Formula, System, Method, Remark, Result
"model SiOCH: methylated a-SiO2, 2.8 Si-CH3 nm⁻², 1.4 OH nm⁻²", "reaction OH* + EtOH → OEt* + H2O (EtOH = ethanol), A = 1.45 nm² per cell", optB88-vdW//r²SCAN+rVV10, not checked against measurements; one patch of a glass that a learned potential made; the slab may have a lower form, "reaction energy from the separated reactants to the adsorbed products -0.61 eV; reaction energy including product desorption, relative to the separated reactants -0.26 eV; by-product desorption energy 0.35 eV"
H-covered Ge(110), "reaction SiH3(g) + H* → SiH4(g) (abstraction by a radical) at a surface Ge atom, 1.36 nm² cell", r²SCAN+rVV10, not checked against measurements, "E_rxn (separated products vs. separated reactants) -0.82 eV; E(adsorbed products) − E(separated reactants), before desorption -0.97 eV; product desorption energy 0.15 eV"
"Si0.5Ge0.5(100)-(2×1), with one H on each dimer atom", "etch step (*Ge)Si(OH)3 + H2O(g) → *GeH + Si(OH)4(g) (H2O breaking the last Si-Ge back bond; once the site has reacted with 2 H2O), at the Si that starts bonded to O at 1.63, O at 1.64, O at 1.64 and Ge at 2.39 Å, whose 2.39 Å bond breaks, 1.22 nm² cell", RPBE//r²SCAN+rVV10, not checked against measurements; may include the relief of strain in an etched pit; one random arrangement of the alloy, "energy of reaction for infinitely separated reactants and products -1.37 eV; reaction energy ΔE_r (free reactants to adsorbed products, desorption excluded) -1.12 eV; desorption energy of the gas-phase product -0.25 eV"
cyclo[C(CHCH3)CHCHCHCH]_ad + O_ad → cyclo[C(CHCH2)CHCHCHCH]_ad + OH_ad on the (0001) surface of Co, -, rev-vdW-DF2, not checked against measurements, "energy change of the surface reaction, each species adsorbed on its own -0.03 eV"
decomposition of chemisorbed or physisorbed AlI2 to surface-bound AlI and I on Al/Ir-terminated IrAl(110), -, r²SCAN+rVV10//rev-vdW-DF2, this method puts whole depositions too far uphill, "energy change of the surface reaction, each species adsorbed on its own -0.61 eV"
surface decomposition of CH2CH* to CH2C* + H* on the Al termination of Al3Ta(110), -, RPBE//rev-vdW-DF2, not checked against measurements, "energy change of the surface reaction, each species adsorbed on its own 0.64 eV"
elementary step NH3* + I* → NH2* + HI* on Al/Rh-terminated RhAl(110), -, RPBE//rev-vdW-DF2, not checked against measurements, "energy change of the surface reaction, each species adsorbed on its own 1.79 eV"
CH3C(CH2)CHC(CH3)CH2O* dissociation to CH3C(CH)CHC(CH3)CH2O* + H* at the (0001) surface of ruthenium, -, optB88-vdW//rev-vdW-DF2, not checked against measurements, "energy change of the surface reaction, each species adsorbed on its own -0.47 eV"
formation of CH2CCHCC* and O* from adsorbed CH2C(O)CHCC on (010)-oriented ScSi with Sc/Si surface termination (Miller indices for c < a < b), -, optB88-vdW//rev-vdW-DF2, not checked against measurements; the program warned about an electronic state, "energy change of the surface reaction, each species adsorbed on its own -0.08 eV"
reaction acac* → CH3C(CH)O* + CH3CO* on Mo(110), acac: acetylacetonate, r²SCAN+rVV10//rev-vdW-DF2, not checked against measurements, "energy change of the surface reaction, each species adsorbed on its own -0.48 eV"
amorphous HfO2 with 6.7 OH per nm², "reaction C4H7O2* + H* → C3H8 + CO2* at a full inhibitor layer of butanoic acid (bound by nPrCOOH + OH* → C4H7O2* + H2O; 5.0 per nm²), 1.19 nm² cell", r²SCAN+rVV10, this method missed its lab check on layers' densities and losses; a product that is written as adsorbed lies loose; one patch of a glass that a learned potential made; other bonds change too, reaction energy to the adsorbed products 1.39 eV; reaction energy to the separated products 1.84 eV; by-product desorption energy 0.45 eV
formation of CH3CH(CH3)CH3* and Al* from Al(CH3CH(CH2)CH3)* and H* on the Al/Ni-terminated (110) surface of NiAl, -, rev-vdW-DF2, this method puts whole depositions too far uphill, "energy change of the surface reaction, each species adsorbed on its own 0.52 eV"